First-principles data

1. SiO2(101) (α-cristobalite, 4.9 single silanols/nm²), gain peak (mostly the O-H stretch of weakly hydrogen-bonded OH bonded to Si) in the infrared difference spectrum (after less before, reacting groups only, field normal to the surface, 20 cm-1 line width) of the step Si-O-H* + HfCl4 → Si-O-HfCl3* + HCl (earlier: SiCl4 binds at O-H and loses Cl as HCl, then H2O replaces the grafted group's Cl with OH, releasing HCl (three times)), 1.6 nm² surface cell: r²SCAN+rVV10 (remark: such values missed their lab check in r2SCAN+rVV10; the product may have lower forms) harmonic wavenumber 3603 cm⁻¹
2. bond cleavage in HCOOH* to yield HCOO* and H* on Rh(111) with an acetylacetonate adlayer of 1.9 ligands nm⁻², 1.57 nm² cell, acac: acetylacetonate: harmonic transition-state theory on RPBE//rev-vdW-DF2 log10 of the forward rate coefficient in s⁻¹ at 200 °C 10.5, log10 of the forward rate coefficient in s⁻¹ at 300 °C 11.0, log10 of the forward rate coefficient in s⁻¹ at 400 °C 11.3, log10 of the reverse reaction rate per site in s⁻¹ at unit coverages and 300 °C 8.8
3. TiC(100)-supported Bi_2 cluster (bare support), lowest-lying isomer found, unreacted with the support: r²SCAN+rVV10 (remark: this method missed its lab check) energy per atom to break the cluster up completely into isolated adatoms on the surface 0.54 eV, dissociation energy for loss of one atom as an isolated adatom 1.08 eV, mean adsorption energy per atom relative to free atoms (positive = exothermic) 2.81 eV
4. Al3Ti in I4/mmm, no. 139, vacancy-mediated migration of Ir, starting from Ir_Al + V_Al, lowest-energy pair with Ir moved to the Ti site: PBEsol on r²SCAN geometries (remark: not checked against measurements; activation energies built on it missed their lab check) in-plane migration barrier, (001) plane 1.37 eV, upper bound on the migration barrier for three-dimensional diffusion 1.95 eV, highest saddle-point energy for solute jumps, relative to the most stable solute–vacancy pair 1.37 eV